Simulation summary

Q: What does r2SCAN (VASP) give for Sb-site C at the (111) ISF in cubic aluminum antimonide in F-43m, #216 (charge state -1, relative to its bulk site on the lower-energy side of the polar fault) (remark: not checked against measurements; uncertain by about 0.005 eV from the potential step across the fault)?
A: The E_site (hexagonal stacking, 0.5 Å from the fault midplane toward the anion face) is 0.057 eV, the site energy at 3.1 Å from the fault center toward the cation face (hexagonal stacking) is 0.048 eV, the site energy at 4.0 Å from the fault center toward the anion face (cubic stacking) is 0.020 eV and the site energy at 11.2 Å from the fault center toward the anion face (cubic stacking) is 0.001 eV.